Simulation summary

Compound; Symmetry; System; Functional; ⁷⁵As NQCC [MHz]; net spin within the atom's Voronoi cell [electrons]
zinc-blende GaAs; F-43m; B on Ga's site next to a vacancy of Ga, charge -1, spin 1, about Cs symmetry, nucleus: As with 1 B at 2.16 Å and 3 Ga at 2.49 Å, 3.56 Å from the atom with the most spin; PBEsol on HSE06 geometries; 24.1; 0.025